Simulation summary

SiGe (R-3m), (0001) surface, 19.2 Å film, hydrogen-capped | WC (remark: doubtful: it includes the strain energy of another functional's geometry) | surface energy relative to the bulk and H2 molecules: 0.209 J/m²
beta-carborundum(110) surface, 7.7 Å film, hydrogen-capped | LDA (remark: doubtful: it includes the strain energy of another functional's geometry) | surface energy relative to the bulk and H2 molecules: -0.402 J/m²